{"formula": "tetragonal potassium iron arsenide (KFe2As2)", "sg": "I4/mmm", "xc": "DFT-PBEsol", "near-Fermi-level density of states (DOS, window half-width ≈ 0.2 eV) [states/eV per atom]": 0.867, "spin polarization near E_F [%]": -66.77, "largest single-site spin moment (m_max) [Bohr magnetons]": 0.977}
{"formula": "intermetallic LiZn", "case": "(111) film, about 14 Å thick, with Pd for the outermost Li", "xc": "DFT-r2SCAN", "remark": "doubtful", "near-Fermi-level density of states (DOS, window half-width ≈ 0.2 eV) [states/eV per atom]": 0.292}
{"formula": "Ni2Au3Al3", "sg": "P4mm", "case": "(110) surface, 6.9 Å film", "xc": "DFT-PBEsol", "near-Fermi-level density of states (DOS, window half-width ≈ 0.2 eV) [states/eV per atom]": 0.469}
{"formula": "monoclinic intermetallic Ag2CuSn", "sg": "P21/m", "xc": "r2SCAN+SOC", "near-Fermi-level density of states (DOS, window half-width ≈ 0.2 eV) [states/eV per atom]": 0.238}
{"formula": "(100) orthorhombic ordered PtGe0.5Si0.5 surface", "sg": "Pmma", "case": "7.4 Å film", "xc": "DFT-r2SCAN", "near-Fermi-level density of states (DOS, window half-width ≈ 0.2 eV) [states/eV per atom]": 0.235}
{"formula": "tetragonal hafnium nickel silicide (HfNi2Si2)", "sg": "I4/mmm", "xc": "DFT-PBEsol", "near-Fermi-level density of states (DOS, window half-width ≈ 0.2 eV) [states/eV per atom]": 0.522}
{"formula": "intermetallic FeCoNi", "case": "(010) film, about 9 Å thick (on the ordered crystal's own axes), with Mn for the outermost Fe", "xc": "DFT-r2SCAN", "near-Fermi-level density of states (DOS, window half-width ≈ 0.2 eV) [states/eV per atom]": 0.854, "spin polarization near E_F [%]": -69.90, "largest single-site spin moment (m_max) [Bohr magnetons]": 3.736}
{"formula": "AuAg3", "case": "(0001) film, about 9 Å thick, with Mg for the outermost Ag", "xc": "DFT-PBEsol", "remark": "doubtful", "near-Fermi-level density of states (DOS, window half-width ≈ 0.2 eV) [states/eV per atom]": 0.281}
{"formula": "(110) orthorhombic intermetallic Fe3CoNi2 surface", "sg": "Pmmm", "case": "8.2 Å film", "xc": "DFT-PBE", "near-Fermi-level density of states (DOS, window half-width ≈ 0.2 eV) [states/eV per atom]": 1.016, "spin polarization near E_F [%]": -67.88, "largest single-site spin moment (m_max) [Bohr magnetons]": 2.833}
{"formula": "(11-20) trigonal MoSi3C4 surface", "sg": "P3m1", "case": "4.6 Å film", "xc": "r2SCAN+rVV10", "near-Fermi-level density of states (DOS, window half-width ≈ 0.2 eV) [states/eV per atom]": 0.257}
{"formula": "(111) bcc Cr surface", "case": "11.4 Å film", "xc": "r2SCAN+rVV10", "near-Fermi-level density of states (DOS, window half-width ≈ 0.2 eV) [states/eV per atom]": 0.946}
{"formula": "(110) tetragonal intermetallic MnFe2Co surface", "sg": "P4mm", "case": "4.0 Å film", "xc": "DFT-PBE", "near-Fermi-level density of states (DOS, window half-width ≈ 0.2 eV) [states/eV per atom]": 1.037, "spin polarization near E_F [%]": -53.68, "largest single-site spin moment (m_max) [Bohr magnetons]": 3.617}
{"formula": "trigonal tantalum zinc sulfide (Ta2ZnS4)", "sg": "P-3m1", "xc": "DFT-PBE", "remark": "doubtful", "near-Fermi-level density of states (DOS, window half-width ≈ 0.2 eV) [states/eV per atom]": 0.152}
{"formula": "CoNi3B2", "sg": "Fmm2", "case": "(110) surface, 3.6 Å film", "xc": "DFT-PBE", "near-Fermi-level density of states (DOS, window half-width ≈ 0.2 eV) [states/eV per atom]": 0.913, "spin polarization near E_F [%]": -45.71, "largest single-site spin moment (m_max) [Bohr magnetons]": 1.222}
{"formula": "(110) cubic intermetallic AuLiGa surface", "sg": "F-43m", "case": "6.4 Å film", "xc": "DFT-PBEsol", "remark": "doubtful", "near-Fermi-level density of states (DOS, window half-width ≈ 0.2 eV) [states/eV per atom]": 0.365}
{"formula": "intermetallic AgAl3", "case": "(100) film, about 10 Å thick ({111} on the underlying cubic axes), with Mg for the outermost Al", "xc": "DFT-PBE", "remark": "doubtful", "near-Fermi-level density of states (DOS, window half-width ≈ 0.2 eV) [states/eV per atom]": 0.336}